First-principles data

MACE-MPA-0 (machine-learned potential) gives Cu3CdHfO6 (R3m) an average volume per atom of 13.1 Å³ per atom. SevenNet-l3i5+D3(BJ) (machine-learned potential) gives C₄H₁₂Br₄FeP (F4̄3m) an average volume per atom of 14.5 Å³ per atom. PET-OMAD-S (machine-learned potential) predicts that Al₄B₂N₂As₃P (P1) (at 15 GPa) has an average volume per atom of 13.3 Å³ per atom. r2SCAN predicts that Al5PSb4 (R3m) (+1% biaxial strain in the (0001) plane) has an average volume per atom of 28.0 Å³ per atom. LDA gives IrTeBr (P3m1) an average volume per atom of 23.9 Å³ per atom. r2SCAN predicts that HfZrRh₄ (F4̄3m) has an average volume per atom of 16.3 Å³ per atom. PBEsol gives V₄C₂AsSe (P6̄m2) an average volume per atom of 11.7 Å³ per atom. PBEsol predicts that copper tantalum selenide (I4̄2m) has an average volume per atom of 21.3 Å³ per atom.